1. amorphous In-Ga oxide (In:Ga = 1:2), O atom (of a hydroxyl; neighbours Ga at 1.92 Å (which has 5 O), Ga at 2.04 Å (5 O); H at 0.973 Å; 0.97 Å from the defect) at interstitial H (charge +1; as a hydroxyl; nearest metals Ga at 2.4 Å, Ga at 2.4 Å, Ga at 2.7 Å, Ga at 2.8 Å and Ga at 3.0 Å), 1 eV broadening, energy scale calibrated to ZnO's measured peak: LAK with a full core hole on r²SCAN geometries (remark: such values missed their lab check; a learned potential made the glass; includes a lasting rearrangement of the glass) E_onset (O K-edge, σ = 0.25 Mb) 534.04 eV, intensity-weighted mean energy of the O K-edge absorption (528–548 eV) 539.63 eV, energy of the 1st of 2 peaks in the oxygen K-edge X-ray absorption spectrum 536.6 eV, absorption peak position E_peak at the O K edge (peak 2 of 2) 540.6 eV
2. m-HfO₂(1̄11) chlorinated to 9.2 Cl per nm², ligand transfer Cl* + HCOOH → HCOO* + HCl, which hands HCOO to a top Hf atom (originally bonded to 4 O and 3 Cl), 1.31 nm² surface cell: ωB97M-V//r²SCAN+rVV10 (remark: not checked against measurements; a far lower form of the product probably exists; includes the strain of a crowded layer) final-state energy before desorption, relative to the separated reactants 0.61 eV